Simulation summary

Crystal	Symmetry	System	Theory	Bulk modulus [GPa]
ScOsGe	P-62m	-	r2SCAN	180
ScCuPb	F-43m, #216	-	r2SCAN	85
Ba2AuBi	Fm-3m, #225	-	r2SCAN+rVV10	35
Ti2TaNb3	P4/mmm, #123	spin-restricted	PBE	148
TiVBe4	P-3m1, #164	-	r2SCAN	136
BaZrB2O6	C2	-	r2SCAN	152
Li2UF8	P-1, #2	spin-restricted	r2SCAN+rVV10	35
CsTiNbO5	Pnma, #62	-	r2SCAN+rVV10	81
Ni2Se3S	R-3	no spin	r2SCAN+rVV10	103
HfTiMo4	F-43m, #216	-	PBE	194
MoTc4N3	P-6m2, #187	-	r2SCAN	365
V3Cr2C4	Cmcm, #63	-	PBE	283
kesterite Cu2ZnGeS4	I-4	-	r2SCAN	83
potassium tin iodide	R-3, #148	-	r2SCAN	8
Al3B5C	P-62m	-	PBE	166
Na2NiO2	C2/m	-	r2SCAN+rVV10	85